crystal & symmetry & theory & unit cell dimension a [Å] & lattice parameter b [Å] & c-axis length [Å] & β (conventional cell) [deg] \\
\hline
Fe3YBa2O7 & C2/m & PBE+U & 7.701 & 23.59 & 5.626 & 133.2 \\